TaNb3V4O20 in Pm, (101) surface
functional: r2SCAN
γ_surf: 0.88 J/m2

(10-12)-oriented hexagonal Ba3MgIr2O9 surface in P63/mmc
functional: r2SCAN
γ_surf: 1.07 J/m2

(010)-oriented monoclinic Mg2Ag5 surface in C2/c
functional: r2SCAN
γ_surf: 0.92 J/m2

(001)-oriented monoclinic MgNiAs2O7 surface in P21/c
functional: r2SCAN+U
remark: perhaps lowered by a distortion
γ_surf: 0.91 J/m2

(11-20)-oriented rhombohedral Ca4ZnSe5 surface in R3m
functional: r2SCAN
γ_surf: 0.38 J/m2

YGa6 in P4/nbm, (201) surface
functional: r2SCAN
γ_surf: 0.76 J/m2

(110)-oriented monoclinic Ta12WO33 surface in C2
functional: r2SCAN+rVV10
γ_surf: 1.22 J/m2

(110)-oriented B20 RuGe surface
functional: PBEsol
γ_surf: 1.94 J/m2